Calculated properties

- orthorhombic W3Ge2Si4 (Fmm2), (0 1 0) facet, 20.6 Å film: DFT (LDA) work function 4.58 eV